First-principles data

- Cu3TaTe4 (space group P-43m): r2SCAN meta-GGA shear modulus of elasticity 23 GPa, Young's modulus (Y) 56 GPa
- CaThV₂O₈ (space group C2/c): r2SCAN+U shear modulus of elasticity 41 GPa, Young's modulus (Y) 109 GPa
- Ba5La3Zn3TaO15 (space group P63mc): r2SCAN meta-GGA shear modulus of elasticity 46 GPa, Young's modulus (Y) 119 GPa
- Ta₃WSe₂ (space group P4mm): r2SCAN meta-GGA shear modulus of elasticity 32 GPa, Young's modulus (Y) 83 GPa
- CrCoGa2 (space group P21/c): r2SCAN meta-GGA shear modulus of elasticity 56 GPa, Young's modulus (Y) 144 GPa
- Na4Li2O (space group P-3m1): r2SCAN meta-GGA shear modulus of elasticity 7 GPa, Young's modulus (Y) 18 GPa
- Ti₄ZnC₃ (space group P6₃/mmc): r2SCAN meta-GGA shear modulus of elasticity 117 GPa, Young's modulus (Y) 286 GPa
- KV₃Si₂O₉ (space group P6₃/mmc): r2SCAN+U shear modulus of elasticity 64 GPa, Young's modulus (Y) 162 GPa
- Ta16CuGa7C4 (space group R3m): r2SCAN meta-GGA shear modulus of elasticity 130 GPa, Young's modulus (Y) 327 GPa
- ZnCoFeO₄ (space group Imma): r2SCAN+U shear modulus of elasticity 54 GPa, Young's modulus (Y) 148 GPa
- Ni₂AlSi (space group Fm3̄m): r2SCAN meta-GGA shear modulus of elasticity 69 GPa, Young's modulus (Y) 186 GPa
- Ba₂BiAlSe₅ (space group Pnma): r2SCAN meta-GGA shear modulus of elasticity 17 GPa, Young's modulus (Y) 42 GPa
- PbPoS₃ (space group R3c): r2SCAN+rVV10 shear modulus of elasticity 13 GPa, Young's modulus (Y) 34 GPa
- tantalum monoboride (space group I4₁/amd): r2SCAN meta-GGA shear modulus of elasticity 216 GPa, Young's modulus (Y) 523 GPa
- Sr₅Ca₄MgTe₁₀ (space group P1̄): r2SCAN meta-GGA shear modulus of elasticity 24 GPa, Young's modulus (Y) 59 GPa
- KBaPb₂Hf₂TiTaS₁₂ (space group P1): r2SCAN meta-GGA shear modulus of elasticity 28 GPa, Young's modulus (Y) 74 GPa
- Na₂TaH₆ (space group P6̄2m): r2SCAN meta-GGA shear modulus of elasticity 30 GPa, Young's modulus (Y) 76 GPa
- MgBe₇Te₈ (space group C2): r2SCAN+rVV10 shear modulus of elasticity 36 GPa, Young's modulus (Y) 88 GPa
- TiNbV3Mo (space group R3m): DFT (PBEsol) shear modulus of elasticity 52 GPa, Young's modulus (Y) 143 GPa
- Cs3CuSiTe4 (space group P21/c): r2SCAN meta-GGA shear modulus of elasticity 5 GPa, Young's modulus (Y) 13 GPa
- HfZrO₂ (space group P321): r2SCAN meta-GGA shear modulus of elasticity 132 GPa, Young's modulus (Y) 330 GPa
- ScSbO₄ (space group Cmmm): r2SCAN meta-GGA shear modulus of elasticity 100 GPa, Young's modulus (Y) 256 GPa
- Sm3BiO3 (space group P42/mnm): r2SCAN meta-GGA shear modulus of elasticity 42 GPa, Young's modulus (Y) 110 GPa
- Sc₃O₄ (space group Pm3̄m): DFT (PBEsol) shear modulus of elasticity 121 GPa, Young's modulus (Y) 300 GPa
- NaScS₂ (space group R3̄m): r2SCAN+rVV10 shear modulus of elasticity 41 GPa, Young's modulus (Y) 99 GPa
- CaPt₃S₄ (space group Pm3̄n): r2SCAN meta-GGA shear modulus of elasticity 43 GPa, Young's modulus (Y) 116 GPa
- Ta₅W₄B₂ (space group P4/mbm): r2SCAN meta-GGA shear modulus of elasticity 117 GPa, Young's modulus (Y) 306 GPa
- Ag₂In₄Se₇ (space group C2): r2SCAN+rVV10 shear modulus of elasticity 13 GPa, Young's modulus (Y) 35 GPa
- BiZn4Sb7O16 (space group Pm): r2SCAN+rVV10 shear modulus of elasticity 13 GPa, Young's modulus (Y) 37 GPa
- vanadium dioxide (space group I4/m): r2SCAN meta-GGA shear modulus of elasticity 50 GPa, Young's modulus (Y) 134 GPa
- Pd2Cu5Be5 (space group P4/nmm): DFT (PBEsol) shear modulus of elasticity 59 GPa, Young's modulus (Y) 158 GPa
- palladium dioxide (space group P3̄m1): r2SCAN meta-GGA shear modulus of elasticity 41 GPa, Young's modulus (Y) 101 GPa